DFT results

Task: estimate the BEEF-vdW result for the (010) surface plane of ordered AlAs0.5Sb0.5 (R-3m) (7.6-Å-thick slab).
Answer: work function Φ 4.81 eV

Q: What does SG4 give for the (11-20) surface of Ag4Cu3Al (R3m) (4.2 Å film)?
A: The work function Φ is 4.32 eV.